First-principles data

Formula	Case	Theory	Remark	ΔE‡ (relative to the separated gas molecule and glass) [eV]	E_a (from the molecule's lowest state next to the bond) [eV]
low-density amorphous form of SiO2	reaction Si-O + HCl → Si-Cl + H-O of one molecule with one Si-O bond, at a typical Si–O–Si linkage of 123°, breaking bond 1.62 Å, target Si bonded to 4 O, leaving O to 2 Si	r2SCAN on r2SCAN+rVV10 geometries	barely checked against measurements; the glass is a bond-switching model; probably about 0.2 eV too low, to judge by coupled cluster on molecules	2.06	2.22